Simulation summary

| compound | symmetry | case | method | volume [Å3/atom] |
|---|---|---|---|---|
| CsCl-type CoTi | - | +2% biaxial strain in the (110) plane | MEAM (force field) | 12.8 |
| TaGeSi | F222, #22 | - | SevenNet-l3i5 (machine-learned potential) | 15.7 |
| Cu3Sn2Pb | R32 | - | GGA-PBEsol | 18.9 |
| TaScCa₂O₆ | P4/mmm, #123 | - | GGA-PBEsol | 12.8 |
| Zn₂AgHf | Fm3̄m, #225 | - | r2SCAN+SOC | 16.3 |
| BaPdZn2In | Imm2 | at 2 GPa | GGA-PBEsol | 21.9 |
| Al₂In₃P₂Sb₃ | R3m, #160 | - | r²SCAN | 29.0 |
| Zn₂CuNiAu₂Ti₂ | P4̄m2, #115 | - | PET-OMat-S (machine-learned potential) | 14.9 |